Calculated properties

calcium zinc oxide (Ca2ZnO3) (Cmc21, no. 36), native Zn interstitial; r2SCAN with HSE06 band edges (remark: further charges may be stable); zero phonon line (hole capture at charge +1) 2.82 eV; relaxation energy (hole capture at charge +1) 1.39 eV; mean phonon energy (hole capture at charge +1) 48 meV; classical barrier to nonradiative capture (hole capture at charge +1) 0.37 eV; emission peak if radiative (hole capture at charge +1) 1.43 eV; emission width at 300 K (hole capture at charge +1) 0.71 eV
Ca3ScAl8 intermetallic (R3m, no. 160), (0001) slab, Ca-terminated, with Al, Ca, 3 Al and Sc beneath and, on the other side, terminated by 3 Al, with Ca beneath; r²SCAN; mean surface energy 1.04 J/m²; mean tensile surface stress averaged over directions 1.4 N/m
BCu2InSe4 (I-4, no. 82), (110) slab, Se-terminated, with CuIn beneath, from the bulk band edges; r²SCAN; electron affinity 4.11 eV
silver zinc aluminum fluoride (AgZnAlF6) (P-31c, no. 163), missing F atom; HSE; transition level above valence band (+1/-1) 3.24 eV; transition level below conduction band (+1/-1) 1.40 eV
pyrochlore Bi2O7Pt2, F at the O position, site 8a: 0.12 0.12 0.12; HSE (remark: further charges may be stable); transition level above valence band (+1/0) 1.81 eV; transition level below conduction band (+1/0) 0.28 eV
KO3P (P21/c, no. 14), C at the O position, Wyckoff position 4e at (0.16, 0.04, 0.14); r2SCAN with HSE06 band edges; transition level above valence band (+2/0) 2.16 eV; transition level below conduction band (+2/0) 4.88 eV; transition level above valence band (0/-1) 3.15 eV; transition level below conduction band (0/-1) 3.89 eV; transition level above valence band (-1/-2) 5.66 eV; transition level below conduction band (-1/-2) 1.38 eV
lead zirconium titanium oxide (Pb4Zr3TiO12) (I4mm, no. 107); r²SCAN; energy of formation -2.65 eV/atom
ordered Sc0.25Al0.75N (Cm, no. 8), missing Al atom, site 2a: 0.24 0 0.9; r2SCAN with HSE06 band edges; unpaired electrons (charge +3) 0.00; unpaired electrons (charge +2) 1; unpaired electrons (charge +1) 0.00; unpaired electrons (charge 0) 3; unpaired electrons (charge -1) 2; unpaired electrons (charge -2) 1
zirconium tin sulfide (Zr5Sn3S) (P63/mcm, no. 193), (10-10) slab, Sn-terminated, with Zr beneath; r²SCAN; work function 4.37 eV
Y5Pt3 intermetallic (P63/mcm, no. 193), (0001) slab, terminated by a half layer of Y, with Y3Pt3 beneath; r²SCAN; surface energy 0.97 J/m2
alpha-quartz O2Si, complex formed by Ga at the Si position and interstitial Cu; HSE (remark: the host may rearrange around Ga_Si–Cu_i(-2)); transition level above valence band (0/-2) 6.71 eV; transition level below conduction band (0/-2) 1.08 eV
Pr(SO4)Cl (P21/c), (010) surface, ending in O (out of SO2) over Cl, SO (out of SO2), O, O, Pr, Pr, O, O and SO2; r²SCAN; surface energy 0.68 J/m2